We ran r2SCAN+rVV10 shifted to the HSE06 gap on BS2F3 (space group C2/c) and found that its zero-frequency electronic refractive index is 1.80, its high-frequency dielectric constant is 3.25, its optical constant n at 589 nm is 1.89, its optical anisotropy Δn in the long-wavelength limit is 0.541, its optical birefringence at 589 nm is 0.701 and its direct absorption onset at α = 1 μm⁻¹ is 3.37 eV.
We ran r2SCAN shifted to the HSE06 gap on Dy2Si2O7 (space group P-1) and found that its zero-frequency electronic refractive index is 1.77, its high-frequency dielectric constant is 3.15, its optical constant n at 589 nm is 1.79, its optical anisotropy Δn in the long-wavelength limit is 0.029, its optical birefringence at 589 nm is 0.030 and its Abbe number (νd) is 65.
We ran r2SCAN+rVV10 shifted to the HSE06 gap on Rb2KUS4 (space group P2/m, no. 10) and found that its zero-frequency electronic refractive index is 2.09, its high-frequency dielectric constant is 4.36, its optical constant n at 589 nm is 2.21, its optical anisotropy Δn in the long-wavelength limit is 0.224, its optical birefringence at 589 nm is 0.289 and its direct absorption onset at α = 1 μm⁻¹ is 2.74 eV.
When Rb3Y2PuTe6 (space group C2/m) is calculated with r2SCAN+rVV10 shifted to the HSE06 gap, the zero-frequency electronic refractive index is 2.35, the high-frequency dielectric constant is 5.51, the optical constant n at 589 nm is 2.54, the optical anisotropy Δn in the long-wavelength limit is 0.156, the optical birefringence at 589 nm is 0.260 and the direct absorption onset at α = 1 μm⁻¹ is 2.34 eV.
We ran r2SCAN+U shifted to the HSE06 gap on Cs2Cu3VF12 (space group C2/m, no. 12) and found that its zero-frequency electronic refractive index is 1.58, its high-frequency dielectric constant is 2.49, its optical constant n at 589 nm is 1.61, its optical anisotropy Δn in the long-wavelength limit is 0.046, its optical birefringence at 589 nm is 0.050 and its Abbe number (νd) is 23.
When Ba3CeTiS6 (space group R-3c, no. 167) is calculated with r2SCAN+rVV10 shifted to the HSE06 gap, the zero-frequency electronic refractive index is 2.32, the high-frequency dielectric constant is 5.37, the optical constant n at 589 nm is 2.79, the optical anisotropy Δn in the long-wavelength limit is 0.195, the optical birefringence at 589 nm is 0.269 and the direct absorption onset at α = 1 μm⁻¹ is 2.09 eV.
We ran r2SCAN+rVV10 shifted to the HSE06 gap on ZrHI3 (space group Ima2, no. 46) and found that its zero-frequency electronic refractive index is 2.05, its high-frequency dielectric constant is 4.21, its optical constant n at 589 nm is 2.21, its optical anisotropy Δn in the long-wavelength limit is 0.219, its optical birefringence at 589 nm is 0.340 and its direct absorption onset at α = 1 μm⁻¹ is 2.84 eV.
We ran r2SCAN shifted to the HSE06 gap on ordered In1.5Al0.5F3 (space group Fmmm, no. 69) and found that its zero-frequency electronic refractive index is 2.21, its high-frequency dielectric constant is 4.87, its optical constant n at 589 nm is 2.76, its optical anisotropy Δn in the long-wavelength limit is 0.633, its optical birefringence at 589 nm is 1.659 and its direct absorption onset at α = 1 μm⁻¹ is 1.85 eV.
When Rb3NpTi2O8 (space group P-3m1, no. 164) is calculated with r2SCAN shifted to the HSE06 gap, the zero-frequency electronic refractive index is 1.83, the high-frequency dielectric constant is 3.35, the optical constant n at 589 nm is 1.87, the optical anisotropy Δn in the long-wavelength limit is 0.058, the optical birefringence at 589 nm is 0.057 and the Abbe number (νd) is 28.
When Na2PbF6 (space group P4_2/mnm, no. 136) is calculated with r2SCAN shifted to the HSE06 gap, the zero-frequency electronic refractive index is 1.45, the high-frequency dielectric constant is 2.11, the optical constant n at 589 nm is 1.47, the optical anisotropy Δn in the long-wavelength limit is 0.028, the optical birefringence at 589 nm is 0.029 and the Abbe number (νd) is 48.
When BaAg2RuBr8 (space group P-1, no. 2) is calculated with r2SCAN+rVV10 shifted to the HSE06 gap, the zero-frequency electronic refractive index is 2.64, the high-frequency dielectric constant is 6.95, the optical constant n at 589 nm is 2.07, the optical anisotropy Δn in the long-wavelength limit is 0.379, the optical birefringence at 589 nm is 0.513 and the direct absorption onset at α = 1 μm⁻¹ is 1.14 eV.
We ran r2SCAN+rVV10 shifted to the HSE06 gap on C5H9GdN2O8 (space group C222_1, no. 20) and found that its zero-frequency electronic refractive index is 1.59, its high-frequency dielectric constant is 2.52, its optical constant n at 589 nm is 1.61, its optical anisotropy Δn in the long-wavelength limit is 0.062, its optical birefringence at 589 nm is 0.063 and its Abbe number (νd) is 50.
We ran r2SCAN shifted to the HSE06 gap on CsSc(CO3)2 (space group C2/c, no. 15) and found that its zero-frequency electronic refractive index is 1.67, its high-frequency dielectric constant is 2.78, its optical constant n at 589 nm is 1.69, its optical anisotropy Δn in the long-wavelength limit is 0.109, its optical birefringence at 589 nm is 0.115 and its Abbe number (νd) is 49.
We ran r2SCAN shifted to the HSE06 gap on KGd2CuMo4O16 (space group C2/c, no. 15) and found that its zero-frequency electronic refractive index is 2.24, its high-frequency dielectric constant is 5.04, its optical constant n at 589 nm is 2.57, its optical anisotropy Δn in the long-wavelength limit is 0.223, its optical birefringence at 589 nm is 0.507 and its direct absorption onset at α = 1 μm⁻¹ is 2.15 eV.
When LaAc5P6 (space group C2/m, no. 12) is calculated with r2SCAN+rVV10 shifted to the HSE06 gap, the zero-frequency electronic refractive index is 3.66, the high-frequency dielectric constant is 13.4, the optical constant n at 589 nm is 3.02, the optical anisotropy Δn in the long-wavelength limit is 0.007, the optical birefringence at 589 nm is 0.004 and the direct absorption onset at α = 1 μm⁻¹ is 0.67 eV.
We ran r2SCAN shifted to the HSE06 gap on Ca4Hf4O11 (space group Pm, no. 6) and found that its zero-frequency electronic refractive index is 2.20, its high-frequency dielectric constant is 4.83, its optical constant n at 589 nm is 2.41, its optical anisotropy Δn in the long-wavelength limit is 0.053, its optical birefringence at 589 nm is 0.188 and its direct absorption onset at α = 1 μm⁻¹ is 1.55 eV.
When C10H18O4Pb (space group P-1, no. 2) is calculated with r2SCAN shifted to the HSE06 gap + SOC, the zero-frequency electronic refractive index is 1.66, the high-frequency dielectric constant is 2.77, the optical constant n at 589 nm is 1.69, the optical anisotropy Δn in the long-wavelength limit is 0.040, the optical birefringence at 589 nm is 0.043 and the Abbe number (νd) is 42.
We ran r2SCAN shifted to the HSE06 gap on Na2Cr2PuS6 (space group C2/m, no. 12) and found that its zero-frequency electronic refractive index is 2.49, its high-frequency dielectric constant is 6.21, its optical constant n at 589 nm is 2.79, its optical anisotropy Δn in the long-wavelength limit is 0.353, its optical birefringence at 589 nm is 0.595 and its direct absorption onset at α = 1 μm⁻¹ is 2.20 eV.
When AcMnO2S (space group Cmcm, no. 63) is calculated with r2SCAN shifted to the HSE06 gap, the zero-frequency electronic refractive index is 2.18, the high-frequency dielectric constant is 4.76, the optical constant n at 589 nm is 2.26, the optical anisotropy Δn in the long-wavelength limit is 0.128, the optical birefringence at 589 nm is 0.132 and the Abbe number (νd) is 21.
When Cd2SbAt (space group I-42d) is calculated with r2SCAN shifted to the HSE06 gap + SOC, the zero-frequency electronic refractive index is 3.00, the high-frequency dielectric constant is 9.01, the optical constant n at 589 nm is 3.51, the optical anisotropy Δn in the long-wavelength limit is 0.041, the optical birefringence at 589 nm is 0.337 and the direct absorption onset at α = 1 μm⁻¹ is 0.79 eV.
We ran r2SCAN+U shifted to the HSE06 gap on KNiP3O9 (space group R3) and found that its zero-frequency electronic refractive index is 1.54, its high-frequency dielectric constant is 2.36, its optical constant n at 589 nm is 1.55, its optical anisotropy Δn in the long-wavelength limit is 0.021, its optical birefringence at 589 nm is 0.022 and its Abbe number (νd) is 74.
When NaSr3CoO6 (space group R-3c, no. 167) is calculated with r2SCAN+U shifted to the HSE06 gap, the zero-frequency electronic refractive index is 2.32, the high-frequency dielectric constant is 5.39, the optical constant n at 589 nm is 2.85, the optical anisotropy Δn in the long-wavelength limit is 0.021, the optical birefringence at 589 nm is 0.031 and the direct absorption onset at α = 1 μm⁻¹ is 2.20 eV.
We ran r2SCAN+rVV10 shifted to the HSE06 gap on NaCaTmBr6 (space group P-31c) and found that its zero-frequency electronic refractive index is 1.79, its high-frequency dielectric constant is 3.22, its optical constant n at 589 nm is 1.83, its optical anisotropy Δn in the long-wavelength limit is 0.014, its optical birefringence at 589 nm is 0.015 and its Abbe number (νd) is 33.
We ran r2SCAN shifted to the HSE06 gap on Bi2O3 (space group P1, no. 1) and found that its zero-frequency electronic refractive index is 2.40, its high-frequency dielectric constant is 5.75, its optical constant n at 589 nm is 2.55, its optical anisotropy Δn in the long-wavelength limit is 0.070, its optical birefringence at 589 nm is 0.108 and its direct absorption onset at α = 1 μm⁻¹ is 2.68 eV. Experiment gives Bi2O3 (α (bismite), P21/c) a refractive index of 2.42 (at 589 nm).